Crystal  Functional  ΔG_seg at grain boundaries [eV]  E_seg at the most stable site [eV]  Misfit volume ΔV [Å3]
Al in Ag at 900 K  r²SCAN  -0.172  -0.236  -2.46
B in Cu at 800 K  r²SCAN  -1.38  -1.69  10.3
magnesium in copper at 750 K  r²SCAN  -0.446  -0.618  5.38
Pt in Cu at 650 K  r²SCAN  -0.169  -0.396  4.86
tantalum in silver at 850 K  r²SCAN  -0.122  -0.176  0.152
zinc in nickel at 600 K  r²SCAN  -0.206  -0.260  1.91
N in Cu at 450 K  r²SCAN  -0.626  -0.872  9.88